Computed values

Q: What does r2SCAN on r2SCAN+rVV10 geometries give for reacted MoCl5 (split into Cl4Mo (on Ru) and Cl (on Ru)) on Ru(0001), with a quarter layer of O in hcp hollows (2×2) (coverage 0.99 per nm²) (remark: other products may be lower)?
A: The work function with the adsorbate present is 5.78 eV.

Q: What does r2SCAN on r2SCAN+rVV10 geometries give for the adsorbed product of the step WF6 → WF5* + F* on Mo(110)-(2×1)-O (θ = 1/2, 3-fold hollow sites) (coverage = 0.89/nm2) (remark: the product may have lower forms)?
A: The work function with the adsorbate present is 6.04 eV.